Compound & Symmetry & Functional & Remark & Electron band mass [m_e] \\
\hline
Ba2MgSb2 & Cmc21 & r2SCAN & - & 0.36 \\
MgMoO4 & Cmcm & LDA & doubtful & 3.04 \\
PbGe2Si3N8 & R-3m & LDA & - & 0.31 \\
Cs4TlBr5 & I4 & r2SCAN & doubtful & 0.77 \\
Sr6SnO8 & Fm-3m & r2SCAN & - & 0.40 \\
SrCO3 & Imm2 & rMS-RPBEl & - & 0.61 \\
BeGePAs & Cc & LDA & - & 0.32 \\
Ca2C4N4SeS3 & P1 & r2SCAN & doubtful & 1.40 \\
InGaSSe2 & Cc & PBEsol & - & 0.14 \\
Hf2N2Te & Immm & GLLB-SC & doubtful & 0.45 \\
AlNbO4 & P2/c & PBEsol & - & 1.34 \\
RbMgCuSe2 & Cmme & LDA & - & 0.28 \\